Simulation summary

interstitial H in the Al$_2$O$_3$/Ge(001) interface region, 6.8 Å into the Ge from interface 2, the lower (001) face of Ge against Al2O3, bonded to 2 Ge at charge +1, bonded to 1 Ge at charge -1 / HSE (remark: one site in one model; this method missed its lab check) / isotropic Ge-73 hyperfine coupling of the atom with the most spin (charge state 0) -86.5 MHz